Relaxed structures from a DFT study of a vacancy of W in WS2 (P63/mmc)

They can include metastable forms and reference structures, such as a clean host or a free molecule. Learned potentials proposed many of the starting structures, and made any amorphous part.

A periodic cell (S80W39, charge -3, net moment 1 μB), relaxed in HSE06:
119
Lattice="6.306 -10.9223 0 3.153 0 12.323 -11.0355 -8.1917 0" pbc="T T T"
S -3.152 -18.207 1.522
S -4.73 -15.475 1.526
S -1.578 -15.476 1.527
S -6.308 -12.741 1.529
S -3.157 -12.743 1.529
S -0.003 -12.744 1.525
S 3.154 -12.742 1.518
S -7.884 -10.011 1.525
S -4.733 -10.013 1.531
S -1.58 -10.013 1.528
S 1.577 -10.012 1.523
S 4.73 -10.013 1.519
S -6.308 -7.285 1.528
S -3.155 -7.283 1.528
S 0 -7.279 1.524
S 3.154 -7.278 1.526
S -4.729 -4.553 1.525
S -1.574 -4.55 1.519
S 1.577 -4.548 1.521
S 0.002 -1.82 1.517
W -4.728 -17.296 3.08
W -1.578 -17.297 3.082
W -6.305 -14.561 3.083
W -3.153 -14.565 3.082
W 0 -14.565 3.081
W -7.884 -11.831 3.085
W -4.732 -11.832 3.085
W -1.578 -11.833 3.082
W 1.577 -11.834 3.076
W 4.731 -11.833 3.074
W -9.459 -9.102 3.08
W -6.309 -9.103 3.087
W -3.156 -9.103 3.084
W 0 -9.101 3.079
W 3.155 -9.102 3.078
W -4.732 -6.373 3.082
W -1.577 -6.369 3.079
W 1.577 -6.367 3.08
W -3.151 -3.64 3.077
W 0.002 -3.639 3.076
S -3.154 -18.207 4.639
S -4.73 -15.476 4.636
S -1.576 -15.477 4.637
S -6.31 -12.742 4.643
S -3.154 -12.744 4.639
S 0.001 -12.744 4.634
S 3.155 -12.742 4.631
S -7.886 -10.012 4.643
S -4.732 -10.011 4.644
S -1.576 -10.012 4.636
S 1.578 -10.013 4.631
S 4.73 -10.015 4.633
S -6.307 -7.283 4.642
S -3.153 -7.281 4.637
S 0 -7.28 4.633
S 3.153 -7.281 4.635
S -4.728 -4.55 4.634
S -1.573 -4.548 4.633
S 1.576 -4.548 4.639
S 0 -1.819 4.635
S -1.568 -17.365 7.723
S -3.145 -14.581 7.693
S 0.002 -14.583 7.691
S 3.182 -14.553 7.689
S -4.736 -11.827 7.694
S -1.583 -11.842 7.691
S 1.556 -11.84 7.687
S 4.681 -11.811 7.682
S -6.247 -9.07 7.723
S -3.119 -9.091 7.693
S 0.003 -9.11 7.684
S 3.131 -9.106 7.678
S 6.26 -9.076 7.682
S -1.541 -6.352 7.685
S 1.579 -6.404 7.682
S 4.725 -6.378 7.693
S -4.672 -6.343 7.684
S 3.152 -3.671 7.725
S 0.061 -3.606 7.714
S 1.484 -0.853 7.699
W -1.569 -15.504 9.242
W 1.606 -15.458 9.242
W -3.159 -12.751 9.243
W -0.009 -12.757 9.242
W 3.134 -12.735 9.242
W 6.268 -12.675 9.241
W -4.698 -10.005 9.243
W -1.558 -10.015 9.242
W 1.568 -10.019 9.242
W 4.693 -9.997 9.242
W 7.797 -10.02 9.241
W -6.202 -7.31 9.243
W -3.108 -7.258 9.242
W 0.009 -7.295 9.242
W 3.144 -7.302 9.242
W 6.294 -7.28 9.242
W 1.646 -4.595 9.242
W 4.73 -4.555 9.243
W -1.537 -4.535 9.242
S -1.568 -17.365 10.761
S -3.145 -14.581 10.792
S 0.003 -14.582 10.793
S 3.183 -14.553 10.795
S -4.735 -11.827 10.792
S -1.582 -11.842 10.794
S 1.557 -11.84 10.797
S 4.683 -11.811 10.801
S 7.795 -11.779 10.778
S -6.244 -9.069 10.763
S -3.117 -9.091 10.792
S 0.004 -9.11 10.8
S 3.132 -9.106 10.806
S 6.261 -9.077 10.801
S -1.541 -6.352 10.8
S 1.58 -6.404 10.803
S 4.726 -6.378 10.793
S -4.672 -6.342 10.8
S 3.153 -3.675 10.765
S 0.061 -3.605 10.769

A periodic cell (S80W39, charge -2, net moment 2 μB), relaxed in HSE06:
119
Lattice="6.306 -10.9223 0 3.153 0 12.323 -11.0355 -8.1917 0" pbc="T T T"
S -3.155 -18.204 1.529
S -4.732 -15.473 1.53
S -1.578 -15.474 1.528
S -6.307 -12.745 1.528
S -3.154 -12.743 1.528
S 0.001 -12.741 1.526
S 3.154 -12.741 1.526
S -7.883 -10.014 1.527
S -4.728 -10.013 1.526
S -1.574 -10.012 1.522
S 1.578 -10.01 1.523
S 4.727 -10.01 1.528
S -6.307 -7.283 1.526
S -3.151 -7.281 1.52
S 0.003 -7.281 1.519
S 3.153 -7.281 1.526
S -4.728 -4.551 1.524
S -1.575 -4.552 1.521
S 1.578 -4.553 1.523
S 0 -1.822 1.526
W -4.731 -17.293 3.084
W -1.577 -17.294 3.082
W -6.307 -14.563 3.086
W -3.154 -14.564 3.084
W 0.001 -14.563 3.08
W -7.883 -11.834 3.081
W -4.73 -11.833 3.082
W -1.576 -11.831 3.08
W 1.578 -11.829 3.08
W 4.73 -11.831 3.081
W -9.459 -9.103 3.082
W -6.306 -9.103 3.081
W -3.151 -9.101 3.078
W 0.002 -9.1 3.076
W 3.153 -9.1 3.084
W -4.728 -6.372 3.078
W -1.574 -6.372 3.075
W 1.577 -6.371 3.08
W -3.15 -3.641 3.078
W 0.002 -3.643 3.08
S -3.154 -18.204 4.637
S -4.731 -15.472 4.642
S -1.575 -15.473 4.636
S -6.306 -12.743 4.64
S -3.152 -12.742 4.636
S 0.001 -12.742 4.633
S 3.154 -12.743 4.634
S -7.882 -10.015 4.636
S -4.727 -10.011 4.634
S -1.573 -10.009 4.633
S 1.577 -10.01 4.637
S 4.728 -10.012 4.64
S -6.304 -7.282 4.634
S -3.15 -7.281 4.632
S 0.001 -7.281 4.635
S 3.151 -7.281 4.642
S -4.727 -4.552 4.632
S -1.575 -4.553 4.633
S 1.577 -4.553 4.638
S 0.001 -1.822 4.635
S -1.59 -17.301 7.689
S 0.008 -14.573 7.684
S 3.14 -14.577 7.678
S -3.104 -14.539 7.688
S 1.579 -11.87 7.685
S 4.729 -11.867 7.686
S -4.679 -11.8 7.688
S -1.542 -11.81 7.684
S 3.158 -9.168 7.708
S -6.306 -9.113 7.691
S -3.127 -9.09 7.687
S 0.055 -9.072 7.71
S 6.267 -9.075 7.714
S -4.747 -6.38 7.687
S -1.611 -6.358 7.685
S 1.519 -6.336 7.701
S 4.806 -6.327 7.708
S 3.161 -3.689 7.713
S -0.027 -3.63 7.686
S 1.578 -0.914 7.691
W -1.555 -15.478 9.242
W 1.573 -15.483 9.242
W 0.007 -12.757 9.242
W 3.151 -12.774 9.242
W -3.107 -12.717 9.242
W 1.625 -10.059 9.243
W 4.687 -10.058 9.243
W -4.703 -9.99 9.242
W -1.542 -9.993 9.242
W 7.866 -10.01 9.242
W -6.319 -7.29 9.242
W -3.168 -7.277 9.242
W -0.015 -7.22 9.241
W 6.34 -7.214 9.243
W 1.521 -4.568 9.241
W 4.808 -4.555 9.243
W -1.601 -4.546 9.242
W -0.001 -1.826 9.242
W 3.154 -1.838 9.242
S -1.59 -17.3 10.796
S 0.009 -14.573 10.8
S 3.14 -14.577 10.806
S -3.103 -14.539 10.797
S 1.58 -11.871 10.8
S 4.73 -11.868 10.799
S -4.678 -11.799 10.796
S -1.541 -11.81 10.8
S 3.158 -9.172 10.781
S -6.305 -9.113 10.794
S -3.126 -9.09 10.797
S 0.055 -9.071 10.774
S 6.268 -9.075 10.771
S -4.746 -6.379 10.797
S -1.609 -6.358 10.798
S 1.524 -6.339 10.777
S 4.808 -6.326 10.778
S 3.161 -3.689 10.771
S -0.025 -3.631 10.798
S 1.578 -0.915 10.794

A periodic cell (S80W39, charge -1, net moment 1 μB), relaxed in HSE06:
119
Lattice="6.306 -10.9223 0 3.153 0 12.323 -11.0355 -8.1917 0" pbc="T T T"
S -3.152 -18.206 1.524
S -4.729 -15.474 1.527
S -1.577 -15.474 1.527
S -6.309 -12.74 1.527
S -3.155 -12.742 1.528
S -0.001 -12.743 1.527
S 3.154 -12.743 1.523
S -7.883 -10.012 1.526
S -4.732 -10.011 1.529
S -1.579 -10.012 1.528
S 1.577 -10.013 1.525
S 4.731 -10.013 1.523
S -6.307 -7.283 1.528
S -3.154 -7.281 1.529
S -0.001 -7.281 1.527
S 3.154 -7.281 1.526
S -4.728 -4.55 1.527
S -1.576 -4.551 1.524
S 1.578 -4.55 1.524
S 0.002 -1.82 1.521
W -4.728 -17.295 3.08
W -1.577 -17.295 3.081
W -6.306 -14.562 3.08
W -3.153 -14.563 3.082
W 0 -14.563 3.081
W -7.883 -11.831 3.084
W -4.731 -11.831 3.082
W -1.578 -11.833 3.082
W 1.578 -11.833 3.079
W 4.732 -11.833 3.077
W -9.458 -9.102 3.08
W -6.308 -9.102 3.084
W -3.155 -9.102 3.083
W 0 -9.102 3.08
W 3.155 -9.103 3.079
W -4.731 -6.371 3.081
W -1.576 -6.37 3.082
W 1.577 -6.37 3.08
W -3.151 -3.64 3.08
W 0.002 -3.64 3.077
S -3.153 -18.206 4.637
S -4.729 -15.474 4.635
S -1.577 -15.475 4.635
S -6.307 -12.743 4.638
S -3.156 -12.742 4.636
S 0.001 -12.743 4.634
S 3.155 -12.742 4.633
S -7.884 -10.012 4.64
S -4.731 -10.011 4.639
S -1.577 -10.012 4.635
S 1.578 -10.013 4.633
S 4.731 -10.014 4.633
S -6.307 -7.282 4.638
S -3.154 -7.281 4.636
S 0.001 -7.281 4.634
S 3.154 -7.282 4.633
S -4.729 -4.55 4.635
S 1.576 -4.55 4.636
S -1.573 -4.548 4.634
S 0.001 -1.82 4.635
S -1.569 -17.309 7.699
S -3.157 -14.555 7.69
S 0.002 -14.564 7.69
S 3.178 -14.552 7.685
S -4.786 -11.799 7.719
S -1.595 -11.834 7.687
S 1.56 -11.839 7.687
S 4.7 -11.821 7.684
S -6.254 -9.069 7.703
S -3.111 -9.074 7.687
S 0.005 -9.113 7.684
S 3.145 -9.121 7.678
S 6.296 -9.102 7.688
S 1.576 -6.42 7.686
S 4.733 -6.42 7.686
S -4.696 -6.343 7.692
S -1.549 -6.345 7.685
S 3.158 -3.748 7.685
S 0.068 -3.61 7.717
S 1.543 -0.892 7.701
W -1.577 -15.477 9.242
W 1.599 -15.451 9.242
W -3.176 -12.729 9.242
W -0.015 -12.744 9.242
W 3.14 -12.742 9.242
W 6.313 -12.655 9.242
W -1.562 -10.017 9.242
W 1.574 -10.022 9.242
W 4.713 -10.013 9.242
W 7.867 -10.018 9.241
W -4.721 -9.915 9.242
W -6.269 -7.27 9.242
W -3.116 -7.257 9.242
W 0 -7.297 9.242
W 3.153 -7.319 9.242
W 6.311 -7.291 9.242
W 1.632 -4.613 9.244
W 4.681 -4.614 9.242
W -1.543 -4.526 9.243
S -1.569 -17.31 10.784
S -3.156 -14.555 10.794
S 0.002 -14.564 10.794
S 3.178 -14.552 10.799
S -4.785 -11.8 10.765
S -1.595 -11.834 10.798
S 1.561 -11.839 10.797
S 4.7 -11.82 10.8
S 7.852 -11.817 10.779
S -6.254 -9.07 10.78
S -3.111 -9.074 10.798
S 0.005 -9.113 10.8
S 3.146 -9.121 10.806
S 6.297 -9.102 10.795
S 1.577 -6.421 10.799
S 4.734 -6.42 10.799
S -4.696 -6.343 10.793
S -1.549 -6.345 10.8
S 3.158 -3.753 10.804
S 0.068 -3.61 10.769

A periodic cell (S80W39), relaxed in HSE06:
119
Lattice="6.306 -10.9223 0 3.153 0 12.323 -11.0355 -8.1917 0" pbc="T T T"
S -3.154 -18.204 1.524
S -4.731 -15.474 1.526
S -1.577 -15.474 1.524
S -6.307 -12.742 1.527
S -3.154 -12.742 1.525
S -0.001 -12.744 1.526
S 3.152 -12.743 1.527
S -7.882 -10.011 1.526
S -4.729 -10.011 1.524
S -1.58 -10.01 1.527
S 1.574 -10.012 1.528
S 4.728 -10.012 1.527
S -6.305 -7.281 1.523
S -3.154 -7.28 1.527
S -0.002 -7.281 1.528
S 3.151 -7.282 1.528
S -4.73 -4.551 1.524
S -1.578 -4.552 1.528
S 1.576 -4.55 1.528
S 0.001 -1.819 1.527
W -4.73 -17.294 3.08
W -1.576 -17.294 3.077
W -6.307 -14.563 3.081
W -3.153 -14.563 3.079
W 0 -14.564 3.08
W -7.882 -11.831 3.082
W -4.729 -11.83 3.08
W -1.577 -11.831 3.079
W 1.575 -11.833 3.081
W 4.729 -11.833 3.081
W -9.458 -9.101 3.081
W -6.305 -9.1 3.078
W -3.154 -9.1 3.083
W -0.002 -9.101 3.081
W 3.151 -9.102 3.081
W -4.73 -6.37 3.08
W -1.578 -6.371 3.083
W 1.575 -6.371 3.082
W -3.154 -3.641 3.08
W -0.001 -3.64 3.081
S -3.152 -18.203 4.633
S -4.729 -15.474 4.633
S -1.576 -15.474 4.632
S -6.305 -12.742 4.634
S -3.153 -12.742 4.633
S -0.001 -12.743 4.634
S 3.152 -12.745 4.635
S -7.88 -10.009 4.634
S -4.73 -10.011 4.636
S -1.579 -10.012 4.636
S 1.573 -10.012 4.635
S 4.729 -10.012 4.634
S -6.305 -7.28 4.633
S -3.155 -7.28 4.638
S -0.001 -7.281 4.637
S 3.152 -7.282 4.635
S -4.73 -4.551 4.636
S -1.577 -4.551 4.636
S 1.576 -4.55 4.635
S 0 -1.82 4.634
S -1.601 -17.281 7.68
S -3.169 -14.572 7.68
S 3.167 -14.61 7.703
S -0.037 -14.539 7.678
S -4.734 -11.876 7.69
S -1.585 -11.85 7.692
S 1.575 -11.832 7.686
S 4.725 -11.84 7.682
S -3.18 -9.15 7.709
S -6.256 -9.069 7.71
S -0.047 -9.079 7.722
S 3.134 -9.106 7.691
S 6.285 -9.106 7.683
S -1.494 -6.355 7.691
S 1.63 -6.35 7.691
S 4.732 -6.379 7.691
S -4.772 -6.312 7.676
S 0.042 -3.62 7.686
S 3.183 -3.623 7.686
S 1.6 -0.902 7.678
W -1.598 -15.468 9.238
W 1.517 -15.497 9.205
W -3.156 -12.768 9.247
W 3.152 -12.762 9.236
W 0.003 -12.744 9.242
W -4.678 -10.055 9.227
W 1.557 -10.01 9.246
W 4.715 -10.02 9.24
W 7.867 -10.011 9.233
W 6.3 -7.29 9.244
W 0.024 -7.21 9.229
W 1.615 -4.528 9.244
W 0.018 -1.799 9.233
W 3.183 -1.801 9.241
W -1.627 -10.054 9.275
W 3.169 -7.289 9.251
W -6.319 -7.216 9.259
W -1.502 -4.564 9.255
W 4.73 -4.562 9.252
S -1.62 -17.279 10.794
S -3.163 -14.578 10.806
S -0.015 -14.565 10.791
S 3.152 -14.615 10.761
S -4.725 -11.858 10.805
S -1.571 -11.878 10.805
S 1.58 -11.839 10.796
S 4.727 -11.845 10.789
S -3.122 -9.17 10.807
S -6.254 -9.076 10.775
S -0.035 -9.069 10.779
S 3.141 -9.113 10.801
S 6.29 -9.113 10.795
S -4.784 -6.373 10.774
S 4.737 -6.381 10.808
S -1.523 -6.307 10.792
S 1.611 -6.349 10.801
S 0.046 -3.601 10.793
S 3.178 -3.616 10.805
S 1.595 -0.898 10.792

A periodic cell (S80W39), relaxed in HSE06:
119
Lattice="6.306 -10.9223 0 3.153 0 12.323 -11.0355 -8.1917 0" pbc="T T T"
S -3.152 -18.206 1.525
S -4.729 -15.476 1.526
S -1.577 -15.474 1.527
S -6.308 -12.741 1.526
S -3.154 -12.743 1.528
S -0.001 -12.743 1.527
S 3.154 -12.743 1.525
S -7.881 -10.012 1.525
S -4.731 -10.012 1.527
S -1.578 -10.013 1.528
S 1.577 -10.013 1.527
S 4.73 -10.012 1.523
S -6.306 -7.283 1.527
S -3.152 -7.281 1.528
S 0 -7.281 1.527
S 3.153 -7.281 1.525
S -4.727 -4.55 1.527
S -1.575 -4.551 1.524
S 1.577 -4.549 1.524
S 0.002 -1.82 1.522
W -4.728 -17.295 3.08
W -1.576 -17.295 3.08
W -6.305 -14.563 3.079
W -3.153 -14.564 3.081
W 0.001 -14.564 3.081
W -7.882 -11.831 3.082
W -4.73 -11.832 3.08
W -1.577 -11.833 3.081
W 1.578 -11.834 3.08
W 4.732 -11.833 3.077
W -9.458 -9.103 3.08
W -6.306 -9.102 3.083
W -3.153 -9.102 3.081
W 0 -9.102 3.08
W 3.154 -9.102 3.079
W -4.729 -6.371 3.081
W -1.575 -6.37 3.081
W 1.578 -6.369 3.079
W -3.151 -3.64 3.081
W 0.002 -3.639 3.078
S -3.152 -18.206 4.635
S -4.729 -15.475 4.634
S -1.576 -15.476 4.635
S -6.306 -12.743 4.636
S -3.155 -12.743 4.635
S 0.001 -12.744 4.634
S 3.156 -12.742 4.633
S -7.883 -10.012 4.637
S -4.73 -10.012 4.636
S -1.576 -10.013 4.635
S 1.578 -10.013 4.633
S 4.731 -10.013 4.632
S -6.305 -7.282 4.637
S -3.153 -7.281 4.634
S 0.002 -7.281 4.634
S 3.154 -7.281 4.632
S -4.728 -4.551 4.634
S -1.572 -4.548 4.634
S 1.578 -4.55 4.635
S 0.001 -1.82 4.634
S -1.577 -17.346 7.717
S -3.148 -14.57 7.687
S 0 -14.577 7.693
S 3.175 -14.552 7.692
S -4.763 -11.802 7.706
S -1.588 -11.844 7.682
S 1.562 -11.844 7.688
S 4.687 -11.82 7.689
S -3.117 -9.081 7.683
S 0.009 -9.113 7.676
S 3.143 -9.117 7.678
S 6.289 -9.103 7.689
S -6.249 -9.037 7.687
S 1.583 -6.396 7.681
S 4.735 -6.417 7.68
S -4.68 -6.332 7.689
S -1.55 -6.348 7.679
S 3.187 -3.699 7.689
S 0.055 -3.615 7.714
S 1.516 -0.907 7.702
W -1.576 -15.495 9.245
W 1.597 -15.454 9.25
W -0.013 -12.752 9.243
W -3.17 -12.742 9.238
W 6.295 -12.677 9.229
W -1.558 -10.021 9.233
W 1.573 -10.022 9.239
W 4.709 -10.008 9.245
W -6.229 -7.297 9.222
W -3.113 -7.26 9.239
W 0.003 -7.294 9.233
W 3.152 -7.307 9.238
W 6.311 -7.284 9.242
W 4.682 -4.595 9.211
W -1.544 -4.533 9.245
W 3.139 -12.742 9.25
W 7.824 -10.037 9.269
W -4.703 -9.944 9.256
W 1.632 -4.595 9.263
S -1.561 -17.344 10.775
S -3.151 -14.565 10.796
S -0.003 -14.573 10.8
S 3.177 -14.556 10.805
S -4.772 -11.812 10.764
S -1.592 -11.838 10.793
S 1.558 -11.837 10.801
S 4.706 -11.819 10.804
S 7.841 -11.776 10.803
S -6.227 -9.092 10.786
S -3.098 -9.082 10.792
S 0.005 -9.111 10.793
S 3.139 -9.112 10.804
S 6.273 -9.081 10.803
S -4.688 -6.353 10.796
S -1.545 -6.355 10.798
S 1.574 -6.418 10.796
S 4.725 -6.391 10.793
S 3.129 -3.699 10.786
S 0.051 -3.608 10.777

A periodic cell (S80W39, charge -1, net moment 1 μB), relaxed in HSE06:
119
Lattice="6.306 -10.9223 0 3.153 0 12.323 -11.0355 -8.1917 0" pbc="T T T"
S -3.155 -18.204 1.528
S -4.731 -15.473 1.528
S -1.578 -15.474 1.528
S -6.306 -12.745 1.528
S -3.153 -12.743 1.527
S 0 -12.742 1.526
S 3.154 -12.742 1.525
S -7.883 -10.013 1.527
S -4.729 -10.012 1.527
S -1.575 -10.011 1.523
S 1.578 -10.01 1.523
S 4.727 -10.01 1.527
S -6.307 -7.283 1.527
S -3.151 -7.282 1.522
S 0.003 -7.281 1.521
S 3.154 -7.281 1.526
S -4.729 -4.552 1.525
S -1.575 -4.552 1.522
S 1.578 -4.552 1.524
S 0 -1.822 1.526
W -4.731 -17.293 3.082
W -1.577 -17.294 3.081
W -6.306 -14.563 3.084
W -3.153 -14.564 3.082
W 0.001 -14.563 3.08
W -7.883 -11.834 3.081
W -4.73 -11.833 3.081
W -1.575 -11.831 3.08
W 1.578 -11.83 3.079
W 4.73 -11.832 3.08
W -9.459 -9.103 3.082
W -6.306 -9.103 3.081
W -3.151 -9.101 3.079
W 0.002 -9.1 3.077
W 3.153 -9.101 3.083
W -4.728 -6.372 3.079
W -1.574 -6.372 3.076
W 1.578 -6.371 3.08
W -3.151 -3.641 3.079
W 0.001 -3.642 3.08
S -3.155 -18.204 4.636
S -4.729 -15.473 4.638
S -1.576 -15.474 4.635
S -6.306 -12.743 4.638
S -3.152 -12.742 4.635
S 0.001 -12.742 4.633
S 3.154 -12.742 4.633
S -7.882 -10.015 4.636
S -4.728 -10.012 4.634
S -1.573 -10.01 4.633
S 1.577 -10.011 4.636
S 4.728 -10.012 4.638
S -6.305 -7.282 4.634
S -3.15 -7.281 4.632
S 0.002 -7.281 4.634
S 3.152 -7.281 4.639
S -4.728 -4.552 4.632
S -1.575 -4.553 4.633
S 1.577 -4.553 4.637
S 0 -1.822 4.634
S -1.594 -17.303 7.689
S 0.011 -14.571 7.683
S 3.14 -14.576 7.679
S -3.098 -14.54 7.688
S 1.579 -11.854 7.688
S 4.726 -11.866 7.685
S -4.676 -11.796 7.687
S -1.545 -11.815 7.682
S -6.314 -9.115 7.69
S -3.135 -9.089 7.686
S 0.03 -9.085 7.697
S 3.161 -9.139 7.708
S 6.259 -9.067 7.719
S -4.746 -6.381 7.686
S -1.6 -6.364 7.687
S 1.54 -6.346 7.698
S 4.837 -6.31 7.684
S 3.163 -3.703 7.718
S -0.029 -3.631 7.684
S 1.574 -0.916 7.687
W -1.553 -15.479 9.242
W 1.574 -15.484 9.242
W 0.008 -12.754 9.242
W 3.152 -12.768 9.242
W -3.108 -12.718 9.242
W 4.655 -10.055 9.243
W -4.71 -9.99 9.242
W -1.553 -9.998 9.242
W 1.597 -10.032 9.244
W 7.86 -10.014 9.242
W -6.32 -7.291 9.242
W -3.166 -7.277 9.242
W -0.009 -7.257 9.241
W 6.346 -7.206 9.244
W 1.504 -4.599 9.239
W 4.82 -4.557 9.24
W -1.597 -4.546 9.241
W 0.001 -1.824 9.242
W 3.146 -1.844 9.241
S -1.593 -17.303 10.795
S 0.012 -14.571 10.8
S 3.141 -14.577 10.804
S -3.096 -14.539 10.796
S 1.58 -11.856 10.797
S 4.727 -11.867 10.799
S -4.676 -11.797 10.796
S -1.544 -11.815 10.802
S -6.314 -9.116 10.793
S -3.135 -9.089 10.798
S 0.03 -9.084 10.787
S 3.161 -9.147 10.785
S 6.26 -9.068 10.766
S -4.746 -6.38 10.798
S -1.598 -6.364 10.795
S 1.546 -6.349 10.777
S 4.837 -6.311 10.799
S 3.163 -3.704 10.763
S -0.027 -3.632 10.798
S 1.575 -0.917 10.796

A periodic cell (S80W39, charge -3, net moment 1 μB), relaxed in HSE06:
119
Lattice="6.306 -10.9223 0 3.153 0 12.323 -11.0355 -8.1917 0" pbc="T T T"
S -3.157 -18.204 1.529
S -4.733 -15.474 1.53
S -1.579 -15.474 1.527
S -6.308 -12.746 1.528
S -3.155 -12.744 1.527
S 0.001 -12.741 1.523
S 3.154 -12.741 1.525
S -7.884 -10.014 1.527
S -4.73 -10.014 1.525
S -1.573 -10.011 1.519
S 1.577 -10.009 1.52
S 4.727 -10.01 1.528
S -6.308 -7.283 1.525
S -3.151 -7.281 1.517
S 0.003 -7.281 1.517
S 3.153 -7.281 1.525
S -4.728 -4.551 1.522
S -1.575 -4.553 1.519
S 1.577 -4.554 1.522
S -0.001 -1.822 1.526
W -4.732 -17.293 3.085
W -1.578 -17.295 3.082
W -6.308 -14.564 3.087
W -3.155 -14.564 3.084
W 0.001 -14.563 3.078
W -7.884 -11.835 3.082
W -4.731 -11.834 3.082
W -1.576 -11.831 3.078
W 1.577 -11.829 3.079
W 4.73 -11.831 3.082
W -9.46 -9.103 3.083
W -6.307 -9.103 3.081
W -3.151 -9.101 3.076
W 0.002 -9.1 3.076
W 3.151 -9.101 3.084
W -4.728 -6.373 3.076
W -1.574 -6.372 3.074
W 1.577 -6.372 3.08
W -3.15 -3.642 3.077
W 0.001 -3.644 3.08
S -3.155 -18.204 4.638
S -4.731 -15.472 4.643
S -1.575 -15.473 4.635
S -6.307 -12.744 4.642
S -3.152 -12.741 4.636
S 0.001 -12.741 4.632
S 3.153 -12.743 4.635
S -7.883 -10.015 4.637
S -4.727 -10.011 4.634
S -1.574 -10.009 4.632
S 1.576 -10.01 4.638
S 4.726 -10.012 4.642
S -6.304 -7.282 4.634
S -3.15 -7.281 4.63
S 0.001 -7.281 4.635
S 3.15 -7.281 4.643
S -4.728 -4.552 4.631
S -1.575 -4.554 4.633
S 1.575 -4.555 4.64
S 0 -1.823 4.636
S -1.593 -17.302 7.691
S 0.014 -14.569 7.683
S 3.138 -14.577 7.679
S -3.093 -14.538 7.685
S 4.724 -11.869 7.683
S -4.671 -11.794 7.685
S -1.54 -11.815 7.684
S 1.581 -11.849 7.69
S -6.313 -9.116 7.692
S -3.134 -9.086 7.688
S 0.025 -9.088 7.689
S 3.16 -9.139 7.725
S 6.258 -9.074 7.719
S -4.746 -6.38 7.686
S -1.596 -6.366 7.69
S 1.54 -6.346 7.717
S 4.836 -6.311 7.705
S 3.157 -3.704 7.721
S -0.034 -3.631 7.682
S 1.574 -0.917 7.691
W -1.549 -15.475 9.242
W 1.574 -15.484 9.242
W 0.016 -12.754 9.242
W 3.152 -12.771 9.242
W -3.102 -12.716 9.242
W 4.664 -10.064 9.243
W -4.706 -9.989 9.242
W -1.55 -9.997 9.241
W 1.582 -10.023 9.242
W 7.862 -10.014 9.242
W -6.319 -7.291 9.242
W -3.165 -7.272 9.241
W -0.011 -7.275 9.241
W 6.358 -7.211 9.242
W 1.497 -4.589 9.241
W -1.6 -4.544 9.242
W 4.827 -4.548 9.242
W -0.007 -1.827 9.242
W 3.147 -1.844 9.242
S -1.592 -17.301 10.793
S 0.015 -14.569 10.8
S 3.139 -14.577 10.805
S -3.092 -14.537 10.798
S 4.725 -11.87 10.802
S -4.67 -11.793 10.799
S -1.539 -11.814 10.799
S 1.581 -11.849 10.794
S -6.312 -9.116 10.791
S -3.133 -9.086 10.795
S 0.025 -9.087 10.793
S 3.161 -9.143 10.764
S 6.259 -9.074 10.765
S -4.745 -6.38 10.797
S -1.594 -6.366 10.793
S 1.544 -6.349 10.76
S 4.838 -6.31 10.78
S 3.157 -3.704 10.762
S -0.033 -3.631 10.801
S 1.574 -0.917 10.793
